Computed values

r2SCAN ΔSCF on r2SCAN+rVV10 geometries predicts that an O atom (in a molecule with no bond to the surface; bonded to H and C; donating an H bond to O) of intact adsorbed CF3COOH on OH/H-terminated Si(100)-(2×1) (one of each per dimer, all OH on the same side of the dimer row) (coverage 0.85 per nm²) (remark: not checked against measurements; the surface is metastable, as it has a lower form; at best metastable, as a reacted form is lower; less sure, as electrons probably drifted into a level that the hole pulls down) has an O 1s binding energy shift relative to O bonded to H and C in gas-phase CF3COOH of -2.75 eV and a final-state (screening) part of the O 1s shift relative to O bonded to H and C in gaseous CF3COOH of -1.96 eV.

harmonic transition-state theory on rev-vdW-DF2 gives the reaction AlH3(N(CH3)3)* → AlH3* + N(CH3)3* on Al/Rh-terminated RhAl(110) precovered with 5.9 Cl per nm² (1.01 nm² cell) (remark: this method missed its lab check on clean surfaces' barriers; the barrier may be too high, as the path starts above the reactants' lowest state; only an estimate, as no saddle converged; may be too fast, as any rise to the separated fragments isn't counted) a base-10 logarithm of the reaction probability per incident gas molecule at 300 °C, if not blocked by the layer of 0.0.

r2SCAN + one-dimensional multiphonon theory with HSE06 coupling gives the Va_F defect in fluorite CaF2 (net spin 0 μB at charge +1 and 1 μB at charge 0) (remark: from an extrapolated curve; near or past the s-wave limit, so it only shows fast capture; such values missed their lab check badly, and real capture can be far faster) a direct MPE electron capture cross section at 300 K (initial charge +1) of 2.2e-12 cm².

LAK on r2SCAN geometries predicts that a Ga atom (bonded to 4 O; 3.14 Å from the defect) at interstitial H (charge +1; as a hydroxyl; nearest metals Ga at 2.4 Å, Zn at 2.4 Å, Ga at 2.6 Å, Ga at 3.1 Å and Ga at 3.3 Å) in Ga-Zn-O in the amorphous phase (Ga:Zn at. ratio 2:1) (remark: such values missed their lab check; a learned potential made the glass; the sign means little, as η is near 1) has a C_Q (e²qQ/h) of ⁷¹Ga of -13.5 MHz.

r2SCAN+rVV10 predicts that the clean Nb(110) surface after uptake of 19.6 N atoms/nm² (0.92 nm² cell) has a mean net atomic charge (Bader) before modification, surface Nb that gains 3 added N neighbors of 0.00 e, a mean net atomic charge (Bader) after modification, surface Nb with 3 added N neighbours of 1.03 e, a starting mean length of the surviving Nb–Nb back bonds at surface Nb to which 3 added N will be bonded of 2.832 angstrom and a post-modification average Nb–Nb back-bond distance (unbroken bonds) at surface Nb sites with 3 added N of 3.025 angstrom.

HSE06 hybrid DFT predicts that the Tc_Al defect in α-Al2O3 (charge -1, spin 1/2, about C3 symmetry, nucleus: Al with 6 O at 1.81 to 1.99 Å, 3.52 Å from the atom with the most spin, mean of 3 alike) (remark: the isotropic part lacks core polarization) has a ²⁷Al principal hyperfine constant A_ii (smallest in magnitude) of -0.83 MHz, a ²⁷Al principal hyperfine constant A_ii (middle in magnitude) of -1.91 MHz and an aluminum-27 A-tensor principal value with the largest magnitude of -2.10 MHz.

r2SCAN meta-GGA predicts that a nearest-neighbor Zn_Ga–Cd_Ga pair in wurtzite GaN in No. 186 (net spin 2 μB at charge 0 and 1 μB at charge -1) (remark: depends on the cell's size; such values missed their lab check) has an emission FWHM at 0 K for electron capture in charge state 0 of 0.28 eV.

HSE06 hybrid DFT predicts that the B_Al defect in GaAl7N8 in No. 8 (an ordered alloy, on the 4b site with 4 N neighbours at a mean 1.89 Å) has a ZPL position for electron capture by a center of charge +1 of 4.72 eV, a reorganisation energy λ for electron capture by a centre of charge +1 of 1.37 eV, a mean energy of the phonons coupled to electron capture by a center of charge +1 of 60 meV, a lower limit of the Huang-Rhys parameter for electron capture at q = +1 of 23.0, a classical electron capture barrier for charge state +1 of 2.05 eV and a PL band maximum ħω_max for radiative capture of a CBM electron in charge state +1 of 3.35 eV.

HSE06-D3(BJ)//r2SCAN+rVV10 gives the reaction La* + Cl* + CH3OH(g) → La(OCH3)* + HCl(g) at a top La atom (originally bonded to 8 Cl) on LaCl3(10-10) (1.96 nm² cell) (remark: not checked against measurements) a ΔE_rxn for the ligand-uptake step of 0.60 eV.

HSE06+D3(BJ)//r2SCAN+rVV10 predicts that the Sn_2 cluster on a 1T-SnS2 monolayer (lowest form found, unreacted with the surface) (remark: the same calculation in r2SCAN+rVV10 missed its lab check) has a per-atom dissociation energy of the supported cluster into isolated adatoms of 0.13 eV, an adatom detachment energy (one atom, final state an isolated adatom) of 0.26 eV and a cluster binding energy per atom with respect to atoms in vacuum (> 0 if bound) of 2.43 eV.

HSE06 on r2SCAN geometries gives an O atom (bonded to 1 In and 3 Zn; 3.28 Å from the defect) at an O vacancy (charge +2; the missing O was bonded to 1 In and 3 Zn; nearest metals Zn at 2.2 Å, Zn at 2.2 Å, In at 2.6 Å, Zn at 2.6 Å and Zn at 3.5 Å) in In-Zn-O in the amorphous phase (In:Zn at. ratio 1:3) (remark: such values missed their lab check; a learned potential made the glass) a ¹⁷O QCC (C_Q) of 2.66 MHz.

a collision-limit estimate on ωB97M(2)//PBE0-D3(BJ) with Lindemann falloff gives the gas-phase reaction cyclo[C(CO)CHCHCHCH] → cyclo[CCHCHCHCH] + CO (remark: not checked against measurements; the products need a change of spin) a lg(k_upper / s⁻¹) at 300 °C, 100 Pa of N2 of -9.0.

r2SCAN meta-GGA predicts that diffusion of the pair of substitutional Co and a vacancy on Si sites along the (114)[1-10] symmetric tilt grain boundary in C11b WSi2 (remark: not checked against measurements) has an activation energy for migration along [1-10] of 2.20 eV, an activation energy for migration along [22-1] of 4.26 eV, a migration barrier along the easiest direction, referenced to bulk of 1.69 eV and a migration barrier in the easiest direction minus the bulk's, plus the segregation energy of -2.57 eV.

HSE06 on r2SCAN geometries gives a Zn atom (bonded to 4 O; to 5 O without the defect; 2.83 Å from the defect) at interstitial H (charge +1; as a hydroxyl; nearest metals Ga at 2.4 Å, Zn at 2.4 Å, Zn at 2.6 Å, In at 2.6 Å and In at 2.7 Å) in amorphous phase of In-Ga-Zn-O with 3:2:1 cation stoichiometry (remark: such values missed their lab check; a learned potential made the glass) a C_Q (e²qQ/h) of ⁶⁷Zn of 21.3 MHz.

r2SCAN meta-GGA predicts that a Zn atom (with a share of the trapped electrons; neighbours O at 1.98, 2.09 and 2.12 Å; nearest metal Zn at 2.55 Å; 1.58 Å from the defect) at an O vacancy (charge 0; the missing O was bonded to 1 In, 1 Ga and 2 Zn; nearest metals Zn at 1.6 Å, Zn at 1.7 Å, In at 2.2 Å, Ga at 2.4 Å and Zn at 2.8 Å) in amorphous phase of In-Ga-Zn-O with 1:3:6 cation stoichiometry (remark: a learned potential made the glass) has a change in atomic-sphere s occupancy Δn_s (same atom, with the defect minus without) of 0.06.

HSE06 on r2SCAN geometries gives Mg interstitial in a-Zn2SiO4 (charge +2, Fermi level at mid-gap, mean over cells' lowest sites) (remark: not checked against measurements; a learned potential made the glass) a solution energy with a gas-phase Mg atom as reference of -5.99 eV.

PBEsol (partly with r2SCAN force constants) + T-matrix and Boltzmann transport predicts that the H_N defect in beta-Si3N4 (2c (on the threefold axis) N site, charge -2, H relaxed off the site, like an interstitial beside a vacancy, no free-carrier scattering, 1e20 defects/cm³) (remark: the same calculation in r2SCAN missed its lab check on dopants that give free carriers; the defect's scattering is probably a little low; this method makes the pure crystal's conductivity far too high; rough, as an atom is too loosely held to be harmonic) has an average inverse relaxation time for phonon-defect scattering at 2 THz (force-constant change ΔK only) of 2.4 ns⁻¹, an average inverse relaxation time for phonon-defect scattering at 3 THz (force-constant change ΔK only) of 25 ns⁻¹, an average inverse relaxation time for phonon-defect scattering at 4 THz (force-constant change ΔK only) of 160 ns⁻¹, an average inverse relaxation time for phonon-defect scattering at 6 THz (force-constant change ΔK only) of 120 ns⁻¹, an average inverse relaxation time for phonon-defect scattering at 8 THz (force-constant change ΔK only) of 140 ns⁻¹ and an average inverse relaxation time for phonon-defect scattering at 12 THz (force-constant change ΔK only) of 140 ns⁻¹.

rev-vdW-DF2//r2SCAN+rVV10 predicts that the etch step *In + *PH2 + HF(g) → *In-F + PH3(g) (HF turning PH2 into PH3; once the site has reacted with 2 HF) on bare InP(110) (1.47 nm² cell) (remark: not checked against measurements; a higher saddle may lie on the way; the saddle covers only a later part of the step; the saddle covers only part of the step) has a backward barrier from the surface-bound products of 0.53 eV.

rev-vdW-DF2 predicts that gaseous In2(dmae)2(Me)4 (from the crystal with space group Pna21) has an electric dipole moment of 0.84 D, a lowest normal-mode frequency (harmonic) of 18 cm⁻¹, an average In-O bond distance of 2.228 angstrom, an average In-C bond distance of 2.176 angstrom and an average In-N bond distance of 2.609 angstrom.

PBEsol on HSE06 geometries predicts that the Si_La defect in A-type La2O3 (charge 0, spin 1/2, about Cs symmetry, nucleus: La with 7 O at 2.37 to 2.84 Å, 3.92 Å from the atom with the most spin) (remark: this charge is never the stable one; probably depends on the cell's size) has a Voronoi atomic spin population ρ of 0.050 electrons.

PBEsol on HSE06 geometries gives a nearest-neighbor Si_C–N_C pair in 4H-SiC (4H polytype, charge 0, spin 1/2, on the hexagonal site of C and the quasi-cubic site of C, about Cs symmetry, nucleus: Si with 3 C at 1.87 to 1.90 Å and 1 N at 1.88 Å, 2.78 Å from the atom with the most spin) (remark: this charge is never the stable one; the isotropic part lacks core polarization) an isotropic part of the ²⁹Si hyperfine tensor of -14.2 MHz and an anisotropic ²⁹Si hyperfine constant b (A∥ = a + 2b) of -6.13 MHz.

RPBE gives Be at the Σ5 (310)[001] symmetric tilt grain boundary in fcc Cu (one solute atom per 0.81 nm²) (remark: only its sign in r2SCAN was checked against measurements) a change in ideal work of separation per segregant atom, Rice-Wang thermodynamic model, segregant at its most favourable site on either fracture surface (negative if embrittling) of 0.46 eV.

rev-vdW-DF2 predicts that atomic N adsorbed on Ru(0001) precovered with 2.9 tmm per nm² (1.02 nm² cell, tmm: trimethylenemethane) (remark: this method missed its lab check on clean surfaces) has a formation energy referenced to gas-phase NH3 and H2 of -0.11 eV and a shift in adsorption energy vs. the clean surface (positive if weaker) of 0.26 eV.

PBEsol on HSE06 geometries gives a regular Si-Si bond with added F (charge -1; 0.3 Å into the amorphous SiO2 from the interface; nearest its centre are Si at 1.3 Å, Si at 1.7 Å and F at 1.9 Å) in a stack of SiO2/Si(001) stack (remark: atoms' shifts narrowly missed their lab check; one small model of the interface; the passivant doesn't stay bonded at the defect) a defect-induced initial-state O 1s binding-energy shift for one atom 2.8 Å from the defect center (higher-valued of 2 site types at that distance) of -0.35 eV, an initial-state Si 2p core-level shift (CLS) in binding energy due to the defect for a single atom at 3.0 Å from its centre (lower in value of 2 inequivalent sites there) of -0.39 eV, a defect-induced initial-state Si 2p binding-energy shift for one atom 3.0 Å from the defect center (higher-valued of 2 site types at that distance) of -0.22 eV, an initial-state O 1s BE with the defect minus that without it, for one atom 3.4 Å from the defect center of -0.38 eV, an initial-state Si 2p BE with the defect minus that without it, for one atom 3.5 Å from the defect center of -0.33 eV and an initial-state O 1s BE with the defect minus that without it, for one atom 3.6 Å from the defect center of -0.38 eV.

r2SCAN meta-GGA gives Si diffusion along the coincidence interface of Mo(001) with TiN(001) (matched at 8:9 surface cells, rotated by 45°, TiN strained by -0.7% and -0.7%) (remark: this method missed its lab check; an idealized interface) a diffusion barrier of the Si_MoV_Mo pair along [010] of 2.74 eV, a diffusion barrier of the Si_MoV_Mo pair along [-100] of 2.74 eV, a Si interstitial(cy) migration barrier along [010] of 2.40 eV and a Si interstitial(cy) migration barrier along [-100] of 2.40 eV.

rev-vdW-DF2//r2SCAN+rVV10 gives the etch step *ReF4 + *F → ReF5(g) (the Re is an adatom, and takes F from the terrace) on (0001) surface of rhenium carrying 3.8 F per nm² on the terrace (1.05 nm² cell) (remark: not checked against measurements) a ΔE_rxn before desorption of the products of 0.85 eV and an E(adsorbed product, lowest form found) − E(reactant state) of 0.32 eV.

RPBE at r2SCAN's lattice predicts that a nearest-neighbor O_i–Mo_In pair in bixbyite In2O3 in No. 206 (charge 0, C1 symmetry, local vibrational mode: the highest of 6) (remark: its lab check passed, but had no case like this) has a harmonic wavenumber of 785 cm⁻¹.

r2SCAN+rVV10 on rescaled PBEsol geometries gives the open step along [11-2] on the (111) surface of Pt in Fm-3m (unreconstructed, one layer high, from the vicinal (354) surface with terraces 11.1 Å wide) (remark: this method missed its lab check) a ledge formation energy per edge repeat unit of 674 meV and a step line energy of 139.8 meV/Å.

r2SCAN meta-GGA gives F-43m AlAs containing 6.8×10²⁰ cm⁻³ of Si_As defects (3.12% of As sites) (periodic array of neutral dopants, at the undoped r2SCAN lattice, no spin-orbit coupling) (remark: not checked against measurements) a valence band maximum relative to the Fermi level of 0.118 eV and an ε_c − ε_F of 1.802 eV.

one-shot HSE06 on r2SCAN+rVV10 orbitals and geometries predicts that a free-standing (111) slab of nonpolar orthorhombic (Pbcn) Hf0.5Zr0.5O2 with 5 cation layers (indexed on a 4.9 × 5.7 × 5.2 Å cell, Hf and Zr in alternate planes, at +1.5% biaxial strain, bare) (remark: not checked against measurements; it may have no barrier to the lower form; only metastable) has a surface energy (mean of both faces, relative to the equally strained crystal) of 1.28 J/m^2 and an E − E_bulk(monoclinic P21/c, unstrained) of 495.1 meV per cation.

LAK on r2SCAN geometries gives an H atom (neighbours Ga at 1.61 Å (which has 5 O); nearest O at 2.53 and 2.60 Å) at interstitial H (charge -1; as H on metal; nearest metals Ga at 1.6 Å, In at 2.6 Å, Ga at 2.7 Å, Zn at 2.7 Å and Ga at 2.8 Å) in amorphous phase of In-Ga-Zn-O with 2:1:1 cation stoichiometry (remark: such values missed their lab check, which had only other elements; a learned potential made the glass; usually not the lowest form at this charge) a nuclear quadrupole coupling constant C_Q of ²H of 0.060 MHz and a quadrupole asymmetry parameter η of 0.09.

transition-state theory with Eckart tunneling on PW6B95-D3(BJ)//ωB97X-D3(BJ) predicts that the gas-phase oxygen transfer Rh(Me-amd)(CO)2 + N2O → RhO(Me-amd)(CO)2 + N2 (Me-amd: N,N'-dimethylacetamidinate) (remark: the same calculation in ωB97M-V missed its lab check on rates; part of the path wasn't followed, so the barrier may be higher; a far lower saddle may exist) has a log10 rate constant (cm3 molecule-1 s-1, 100 °C, high-P limit) of -38.5, a log10 rate constant (cm3 molecule-1 s-1, 200 °C, high-P limit) of -33.1, a log10 rate constant (cm3 molecule-1 s-1, 300 °C, high-P limit) of -29.5 and a log10 rate constant (cm3 molecule-1 s-1, 400 °C, high-P limit) of -27.0.